DFT results

r²SCAN run on Mo₂CrPtN (molybdenum chromium platinum nitride) (space group P4/mmm) finished: normalized volume derivative of the magnetic moment, (V/M)(dM/dV) = 1.91, B = 240 GPa
r²SCAN run on intermetallic Fe₂Pd₈Zn (space group C2/m) finished: normalized volume derivative of the magnetic moment, (V/M)(dM/dV) = 0.16, B = 172 GPa
r²SCAN run on Ti₅S₈ (titanium sulfide) (space group C2/m) finished: normalized volume derivative of the magnetic moment, (V/M)(dM/dV) = 13.8, B = 72.3 GPa
r²SCAN run on intermetallic Ca₃ScNi₈ (space group R3m) finished: normalized volume derivative of the magnetic moment, (V/M)(dM/dV) = 4.92, B = 111 GPa
r²SCAN run on Zr3Fe8Al (space group P3m1) finished: normalized volume derivative of the magnetic moment, (V/M)(dM/dV) = 1.14, B = 138 GPa
r²SCAN run on FeRh2Ir5 (space group I4/mmm) finished: normalized volume derivative of the magnetic moment, (V/M)(dM/dV) = 0.83, B = 317 GPa
r²SCAN run on Zr5IrCu4 (space group P4/mmm) finished: normalized volume derivative of the magnetic moment, (V/M)(dM/dV) = 0.62, B = 137 GPa
r²SCAN run on Ca2MgNi16 (space group R3m) finished: normalized volume derivative of the magnetic moment, (V/M)(dM/dV) = 1.02, B = 146 GPa
r²SCAN run on AuCrS₂ (gold chromium sulfide) (space group R3̄m) finished: normalized volume derivative of the magnetic moment, (V/M)(dM/dV) = 0.53, B = 75.9 GPa
r²SCAN run on intermetallic Ti₅WZn₄ (space group P4/mmm) finished: normalized volume derivative of the magnetic moment, (V/M)(dM/dV) = 2.74, B = 127 GPa
r²SCAN run on Cr3RhAs4 (space group P2/m) finished: normalized volume derivative of the magnetic moment, (V/M)(dM/dV) = 0.88, B = 115 GPa
r²SCAN run on intermetallic Fe₆Co (space group R3̄m) finished: normalized volume derivative of the magnetic moment, (V/M)(dM/dV) = 0.65, B = 174 GPa
r2SCAN+rVV10 run on LaZrTe₃ (lanthanum zirconium telluride) (space group C2/m) finished: normalized volume derivative of the magnetic moment, (V/M)(dM/dV) = 0.55, B = 48.2 GPa
r²SCAN run on intermetallic MoCrCo₂ (space group P4/mmm) finished: normalized volume derivative of the magnetic moment, (V/M)(dM/dV) = 3.24, B = 166 GPa
r²SCAN run on MoIrSi (molybdenum iridium silicide) (space group Pnma) finished: normalized volume derivative of the magnetic moment, (V/M)(dM/dV) = 1.82, B = 273 GPa
r²SCAN run on intermetallic EuPdIn₂ (space group Cmcm) finished: normalized volume derivative of the magnetic moment, (V/M)(dM/dV) = 0.00, B = 61.8 GPa
r²SCAN run on Ca₂CoNi₃Ge₄ (calcium cobalt nickel germanide) (space group P4̄m2) finished: normalized volume derivative of the magnetic moment, (V/M)(dM/dV) = 1.94, B = 103 GPa
r²SCAN run on La₂Si (lanthanum silicide) (space group P6̄2m) finished: normalized volume derivative of the magnetic moment, (V/M)(dM/dV) = 5.79, B = 41.6 GPa
r²SCAN run on Co3Ir (space group Cmmm) finished: normalized volume derivative of the magnetic moment, (V/M)(dM/dV) = 0.67, B = 215 GPa
r²SCAN run on intermetallic CrIr (space group Pmma) finished: normalized volume derivative of the magnetic moment, (V/M)(dM/dV) = 1.99, B = 231 GPa
r²SCAN run on ScFe₃Ge₂ (scandium iron germanide) (space group P6₃/mmc) finished: normalized volume derivative of the magnetic moment, (V/M)(dM/dV) = 0.95, B = 105 GPa
r²SCAN run on intermetallic Fe₄RhPd₄ (space group I4/mmm) finished: normalized volume derivative of the magnetic moment, (V/M)(dM/dV) = 0.37, B = 183 GPa
r²SCAN run on intermetallic NiPd₇Pt₄ (space group P3̄m1) finished: normalized volume derivative of the magnetic moment, (V/M)(dM/dV) = 3.75, B = 208 GPa
r²SCAN run on intermetallic Ni₄RuZn₅ (space group Pmmm) finished: normalized volume derivative of the magnetic moment, (V/M)(dM/dV) = 1.69, B = 174 GPa
r²SCAN run on Ta₂Co₂₁B₆ (tantalum cobalt boride) (space group Fm3̄m) finished: normalized volume derivative of the magnetic moment, (V/M)(dM/dV) = 1.57, B = 246 GPa
r²SCAN run on intermetallic Gd₄RuCd (space group F4̄3m) finished: normalized volume derivative of the magnetic moment, (V/M)(dM/dV) = 0.15, B = 57.6 GPa
r²SCAN run on Sr4Cu (space group Pm-3m) finished: normalized volume derivative of the magnetic moment, (V/M)(dM/dV) = 0.04, B = 17.0 GPa
r²SCAN run on intermetallic Sr₅Ag₂Zn (space group I4/mcm) finished: normalized volume derivative of the magnetic moment, (V/M)(dM/dV) = -1.38, B = 22.9 GPa
r²SCAN run on intermetallic MnPt₅Au₂ (space group I4/mmm) finished: normalized volume derivative of the magnetic moment, (V/M)(dM/dV) = 0.42, B = 211 GPa
r²SCAN run on MgTi2MnIr2Ga2 (space group P-4m2) finished: normalized volume derivative of the magnetic moment, (V/M)(dM/dV) = 0.55, B = 167 GPa
r²SCAN run on intermetallic YScSn (space group I4/mmm) finished: normalized volume derivative of the magnetic moment, (V/M)(dM/dV) = 0.55, B = 67.5 GPa
r²SCAN run on intermetallic NbFe₄Co (space group F4̄3m) finished: normalized volume derivative of the magnetic moment, (V/M)(dM/dV) = 1.25, B = 165 GPa